Calculated properties

According to r2SCAN+rVV10, against HSE06's band edges, a vanadium dopant on a Sn site in orthorhombic SnPOF7 (No. 61) has a donor level below the CBM of 4.36 eV, an acceptor transition level relative to the valence band maximum of 6.00 eV, a depth of the deepest CTL from the closest band edge of 2.67 eV, a defect emission peak energy of 3.27 eV and a classical barrier for nonradiative carrier capture of 2.45 eV.
According to r2SCAN meta-GGA, the B20 AlPt(100) surface has a specific surface energy of 1.55 J/m^2.
At the r2SCAN meta-GGA level, monoclinic BaAs2 (No. 7) shows a magnetic moment of 0.00 μB per atom.
At the r2SCAN+U+rVV10 level, tetragonal MnCa2F6 (No. 139) shows a density ρ of 3.64 g/cm³ and a decomposition energy (negative if stable) of 16 meV per atom.
According to r2SCAN meta-GGA, LaMnRuGe2 (I-4m2) has an E_form of -0.68 eV/atom.
At the HSE06 hybrid DFT level, pyrochlore dysprosium stannate (remark: 4f levels left out) shows a calculated Eg^dir of 4.54 eV.
According to r2SCAN meta-GGA, trigonal V5Tl3O14 (No. 157) has a calculated Eg of 2.10 eV.
According to r2SCAN meta-GGA, the trigonal SnB2O3F2(10-10) surface (No. 157) has a r²SCAN adsorption energy E_ads of molecularly adsorbed H2 of -0.06 eV.